r2SCAN on r2SCAN+rVV10 geometries predicts that a surface Al atom (bonded to 3 O, and to N of the adsorbate; 0.3 Å above the adsorbate-free surface's top heavy atom; one of 2 alike) beside intact adsorbed Ta(NtBu)(NEt2)3 on bare α-Al₂O₃ (0001) substrate (adsorbed at an areal density of 0.73/nm²) (remark: partly dissociated, with a bond stretched by over 18%) has a ground-state q_Bader(Al) of 2.46 e, an atoms-in-molecules (AIM) charge on Al with the core vacancy present and its charge counted of 2.92 e and a spread of initial-state Al 2p3/2 binding-energy shifts over like sites (maximum minus minimum) of 0.27 eV.

r2SCAN on r2SCAN+rVV10 geometries predicts that a surface Al atom (bonded to 9 Al, and to Si of the adsorbate; 0.1 Å above the adsorbate-free surface's top heavy atom) beside intact adsorbed Si2Cl6 on bare (111)-oriented aluminum surface (adsorbed at an areal density of 0.91/nm²) (remark: partly dissociated, with a bond stretched by over 18%; at best metastable, as a reacted form is lower) has a ground-state q_Bader(Al) of 0.48 e and an atoms-in-molecules (AIM) charge on Al with the core vacancy present and its charge counted of -1.08 e.

r2SCAN on r2SCAN+rVV10 geometries predicts that an Al atom (in C4H10Al; bonded to 2 C, and to 2 O of the surface) of the adsorbed product of the step O-H* + AlEt3 → O-AlEt2* + C2H6 on OH-terminated amorphous Ta₂O₅ (4.7 OH nm⁻²) (adsorbed at an areal density of 0.79/nm²) (remark: one small patch, and a learned potential made the glass; the surface is metastable, as it has a lower form; the product may have lower forms) has a ground-state q_Bader(Al) of 2.36 e, an atoms-in-molecules (AIM) charge on Al with the core vacancy present and its charge counted of 2.56 e and a change in adsorbate Bader electron population from the ground state to the core-hole state (overestimates electron transfer) of 0.25.

DFT (r2SCAN) predicts that Al on Si's site next to vanadium (V, which isn't a vacancy) on Si's site in 4H-SiC (space group P63mc) (4H polytype, charge 0, on the Si site with 4 C at 1.89 to 1.90 Å and the Si site with 4 C at 1.88 to 1.89 Å, atom: Al with 4 C at 1.96 to 2.03 Å, part of the defect) has an Al Bader charge q (ground state) of 2.29 e.

DFT (r2SCAN) predicts that Al interstitial migration in NbSi₂ (space group P6₂22) has a q_Bader(Al) at the transition state of 1.84 e, a local magnetic moment on Al in the transition state of 0 μ_B, a saddle-point relaxation volume of 18.6 Å3, a closest Al-Si contact in the saddle-point configuration of 2.24 angstrom and a closest Al-Nb contact in the saddle-point configuration of 2.58 angstrom.

DFT (r2SCAN) gives the complex formed by an Al-on-B substitution and a Si-on-B substitution (AlB–SiB) in h-BN (space group P6₃/mmc) (at the measured lattice, charge -1, atom: Al with 4 N at 1.74 to 2.09 Å, part of the defect) an Al Bader charge q (ground state) of 2.40 e.

DFT (r2SCAN) gives an Al atom (bonded to 5 O at 1.82 to 2.05 Å; 3.1 Å into the amorphous Al2O3 from the electrode's outer plane) in a stack of non-crystalline Al₂O₃ confined between the (001) faces of two TaN electrodes (remark: one small model of the interface; the stack has a lower, rebuilt form) a q_Bader(Al) in the ground state of 2.58 e and a core-hole-induced increase in on-site electron occupation for bands within about 1 eV of E_F of 0.15.

DFT (r2SCAN) predicts that the complex formed by an Al-on-Ti substitution and an O vacancy (AlTi–VO) in tetragonal TiSrO₃ (space group I4/mcm) (charge +1, on the O site with 2 Ti at 1.96 Å and 4 Sr at 2.76 Å, atom: Al with 5 O at 1.78 to 1.90 Å, part of the defect) has an Al Bader charge q (ground state) of 2.48 e.

DFT (r2SCAN) gives Al_i in amorphous La₂Hf₂O₇ (net charge +1, mean of the cells) (remark: a learned potential made the glass; charge or spin leaves the guest in some cells) a Bader atomic charge of Al at the migration starting point of 2.00 e, a M_tot (initial state of migration) of 0.0 μ_B, a d_NN(Al) in the initial state of migration of 1.75 angstrom and a strain energy of the amorphous host at the initial state of the hop of 6.09 eV.

r2SCAN on r2SCAN+rVV10 geometries gives a surface Al atom (bonded to 3 N, and to Cl of the adsorbate; 1.7 Å below the adsorbate-free surface's top heavy atom; one of 2 alike) beside intact adsorbed ZrCl4 on AlN(0001), with three F for every four top Al atoms (coverage 1.00 per nm²) (remark: the slab has an unscreened polarization field; a bond of the surface opens) a ground-state q_Bader(Al) of 2.39 e and an atoms-in-molecules (AIM) charge on Al with the core vacancy present and its charge counted of 2.62 e.

DFT (r2SCAN) gives an Al-on-Ta substitution (AlTa) in Ta₄N₃ (space group I4/mmm) (B1-derived structure with ordered vacancies, energetically preferred inequivalent site) a Bader charge on Al of 2.28 e, a μ(Al) of 0 μ_B, an Ω_rel of -3.2 Å3 and a minimum Al-N distance of 2.04 angstrom.

r2SCAN on r2SCAN+rVV10 geometries gives an Al atom (bonded to C, and to 3 Cu of the surface) of intact adsorbed AlMe on bare (111)-oriented copper surface (adsorbed at an areal density of 1.14/nm²) a ground-state q_Bader(Al) of 1.75 e, an atoms-in-molecules (AIM) charge on Al with the core vacancy present and its charge counted of 0.73 e and a change in adsorbate Bader electron population from the ground state to the core-hole state (overestimates electron transfer) of 1.84.